DFT results

formula  system  method  remark  quadrupole coupling C_Q of ¹⁷O [MHz]  field-gradient asymmetry η
a-InGaZnO4 cooled at a rate of 3 × 10¹² K/s  O atom (bonded to 4 In at 2.21 to 2.28 Å), defect-free quenched configuration #7  DFT-r2SCAN  such values missed their lab check; a learned potential made the glass  2.57  0.81